Calculated properties

BaCa3Pt [Pm-3m] by r2SCAN -> normalized volume derivative of the magnetic moment, (V/M)(dM/dV) 0.30, bulk modulus B 28.1 GPa
Y6GeP2S3 [C2/m] by r2SCAN -> mean imaginary dielectric constant ε₂ due to interband transitions at wavelengths of 800 to 2500 nm 2.3
TiTaAl2 [P4/mmm] by r2SCAN -> computed band gap with SOC 0.00 eV
MgIn2As2 [P63/mmc] by r2SCAN -> n(In 5s) per atom summed over filled states 1.1, EF-referenced center of mass of the occupied In 5s partial DOS -5.82 eV, n(In 5p) per atom summed over filled states 1.7, n(As 4s) per atom summed over filled states 1.6, EF-referenced center of mass of the occupied As 4s partial DOS -10.89 eV, n(As 4p) per atom summed over filled states 4.2
Y3AsTe3 [P63/m] by r2SCAN+rVV10 -> in-plane (ab) hole effective mass 0.51 m0, c-axis hole mass mh,c 0.092 m0
Hf2MoCu [Fm-3m] by r2SCAN -> real permittivity ε′ at 633 nm -6.5, imaginary part of the dielectric function at 633 nm 24
Y2VCoSi2C [Cm] by r2SCAN -> Vzz at the V nucleus -4.97 ×10²¹ V/m², EFG asymmetry parameter η at the V site 0.88, V quadrupolar coupling magnitude 6.25 MHz, max. NQR freq. (V) 1.23 MHz, Vzz at the Co nucleus -1.42 ×10²¹ V/m², EFG asymmetry parameter η at the Co site 0.96
HfAgSi [P-6m2] by r2SCAN -> mean imaginary dielectric constant ε₂ due to interband transitions at wavelengths of 800 to 2500 nm 30